Calculated properties

Crystal  Symmetry  Case  Functional  Remark  Result
Mo5Si3  I4/mcm, tetragonal  molybdenum–silicon divacancy  r²SCAN  this method missed its lab check on diffusion in compounds; a lower path may exist  migration barrier (in the basal plane) 2.98 eV; activation energy of diffusion, formation plus migration (in the basal plane, stoichiometric crystal at 300 °C) 5.64 eV; migration barrier counted from the lowest metastable state on its path (in the basal plane) 2.03 eV; migration barrier (along c) 2.02 eV; activation energy of diffusion, formation plus migration (along c, stoichiometric crystal at 300 °C) 4.67 eV
zinc-blende SiGe  F-43m  Zn migration by the interstitial mechanism, an ordered alloy, path: the lowest for long-range travel, charge +2  PBEsol  not checked against measurements  migration barrier 0.36 eV
beta-Ga2O3  -  vacancy-assisted diffusion of substitutional N on O sites, path: the lowest for long-range travel along one line, charge +1  PBEsol  not checked against measurements  migration barrier 2.26 eV
c-Si  -  vacancy-assisted diffusion of substitutional Sn on Si sites, path: the lowest for long-range travel, charge -1  HSE06  -  migration barrier 1.45 eV
Ti5Si3  P63/mcm, hexagonal  interstitial Ta diffusion  r²SCAN  not checked against measurements  migration barrier (along [001]) 1.17 eV; upper bound on the migration barrier (in all three dimensions) 3.35 eV; solution energy at the highest saddle (against bulk Ta) 4.22 eV; energy of the true interstitial above the lowest form, where it takes a host atom's site 0.43 eV; migration barrier as a true interstitial, never resting on a host atom's site 0.74 eV
anatase TiO2  I41/amd, tetragonal  interstitial Cu diffusion, path: the lowest for long-range travel, charge +2  PBEsol  not checked against measurements  migration barrier 0.81 eV; migration volume (positive if pressure raises the barrier) 1.3 Å³
diffusion of the Si vacancy along the Σ5 (310)[001] symmetric tilt grain boundary in fluorite NiSi2  -  -  PBEsol  not checked against measurements  migration barrier (along [001]) 1.20 eV; migration barrier (along [1-30]) 0.96 eV; migration barrier in the easiest direction minus the bulk's -0.28 eV; migration barrier in the easiest direction minus the bulk's, plus the segregation energy -0.27 eV
diffusion of the Al self-interstitial in bulk CsCl-type RhAl  -  -  PBEsol  not checked against measurements  migration barrier 0.19 eV
monoclinic ZrO2  P21/c, monoclinic  vacancy-assisted diffusion of substitutional N on O sites, path: the lowest for long-range travel within one plane, charge +1  r²SCAN  not checked against measurements  migration barrier 2.11 eV
W  Im-3m, cubic  Mo diffusion via vacancies, W-site substitutional–vacancy pair, vacancy also on the W site  RPBE on r2SCAN geometries  not checked against measurements  migration barrier (in all three dimensions) 1.65 eV; top of the highest hop in which the guest moves (above the lowest guest-vacancy pair) 1.47 eV; solute-vacancy binding energy (positive if they attract) 0.02 eV
WC  P-6m2  Cu migration by the interstitial mechanism  r²SCAN  not checked against measurements  migration barrier (within the (001) plane) 3.95 eV; upper bound on the migration barrier (in all three dimensions) 5.60 eV; solution energy at the highest saddle (against bulk Cu) 10.33 eV
HfB2  P6/mmm, hexagonal  Ru diffusion via vacancies, Hf-site substitutional–vacancy pair, vacancy also on the Hf site  PBEsol on r2SCAN geometries  not checked against measurements; a lower path may be missing; activation energies built on it missed their lab check  migration barrier (within the (001) plane) 5.69 eV; top of the highest hop in which the guest moves (above the lowest guest-vacancy pair) 4.31 eV